Computed values

Within Tersoff (force field), Ge (Cmcm) is found to have a highest zone-centre vibration of the computed cell of 329.9 cm⁻¹.

MgMoSe4 (C2/c) (+3% biaxial strain in the (010) plane) was studied in rVV10, where its lowest optical phonon at the zone centre (negative if imaginary) equals -37.18 cm⁻¹.

rock-salt CaO (Fm-3m) (+1.6% biaxial strain in the (111) plane, other dimensions held) was studied in DFT-HSE06, where its computed smallest direct gap equals 5.656 eV. Experiment gives unstrained CaO (NaCl structure, Fm-3m) a smallest direct gap of 6.88 eV (2 K, at X).

Ta2CN (P3m1) was studied in DFT-HSE06, where its density of states within about 0.2 eV of the Fermi level equals 0.436 states/eV per atom and its mean Fermi velocity equals 4.483 10⁵ m/s.

Hf4Mo (I4/m) was studied in MACE-MPA-0 (machine-learned potential), where its shear modulus (Hill average) equals 33.01 GPa, its Young's modulus (Hill average) equals 90.80 GPa, its elastic constant C11 equals 172.1 GPa, its elastic constant C12 equals 89.14 GPa, its elastic constant C13 equals 103.6 GPa and its elastic constant C33 equals 156.0 GPa.

Within DFT-HSE06, Sc3As2S (Immm) (pressure: 5 GPa) is found to have a lowest optical phonon at the zone centre (negative if imaginary) of 117.7 cm⁻¹.

BeGeAs2 (I-42d) was studied in PET-OMat-S (machine-learned potential), where its highest zone-centre vibration of the computed cell equals 542.5 cm⁻¹.

LaMnNbO6 (P312) was studied in DFT-r2SCAN, where its hole mass (harmonic mean over directions) equals 1.962 m_e and its largest spin moment on one atom equals 2.640 μB.

Within DFT-PBEsol, CaSn2Se3 (P-3m1) is found to have a lattice constant a of 4.204 Å, a lattice constant c of 10.37 Å, a density of 5.379 g/cm³ and a mean distance to the nearest neighbour of 2.966 Å.

TeSePtS6 (Cm) was studied in PET-OMat-S+D3(BJ) (machine-learned potential) (remark: doubtful: the cell and its end members may not have kept one structure), where its energy of mixing from Te2PtS6 and Se2PtS6 in the C2/m structure equals 6.125 meV/atom.

Sc2InN3 (Immm) (uniaxial strain ε = +1% along [100]) was studied in MS0, where its computed band gap equals 1.6 eV.

Within vdW-DF-cx, MgScIrNi (F-43m) (remark: without LO-TO splitting) is found to have a highest zone-center phonon of 331 cm-1.